a-SiO2 slab with 4.1 surface OH per nm², reaction O-H* + Hf(MeCp)2Me(OMe) → O-Hf(MeCp)2(OMe)* + CH4 (Hf(MeCp)2Me(OMe) = methoxo(methyl)bis(methylcyclopentadienyl)hafnium) at a full inhibitor layer of bis(dimethylamino)dimethylsilane (bound by SiMe2(NMe2)2 + H* → SiC4H12N* + C2H7N; 2.1 per nm²), less one molecule per cell,, slab cell with a surface area of 1.45 nm² by rev-vdW-DF2//r2SCAN+rVV10 (remark: not checked against measurements; one patch of a glass that a learned potential made; the reference layer relaxed to a lower form; the slab has a lower form) => TS energy relative to separated reactants 0.37 eV, activation energy E_a referenced to the adsorbed state 1.23 eV, transition-state destabilization by the inhibitor (positive if raised), inhibited minus uninhibited surface at their respective best sites 1.09 eV, final-state energy with products adsorbed, relative to reactants at infinite separation -2.03 eV, overall reaction energy, separated reactants to separated products -1.91 eV